## HfGeBr₆ (space group R3), gap: HSE06, wavelength: 201, period: 104, width: 31, height: 156
r2SCAN with the gap of HSE06, with independent particles results
refractive index n of the film at 201 nm: 2.16
thin-film extinction coefficient (k) at λ = 201 nm: 1.21

## Mg₂Cd₂Te₃I₂ (space group I4̄m2), gap: HSE06, wavelength: 201, period: 104, width: 31, height: 156
r2SCAN with the gap of HSE06, with independent particles results
refractive index n of the film at 201 nm: 2.21
thin-film extinction coefficient (k) at λ = 201 nm: 1.61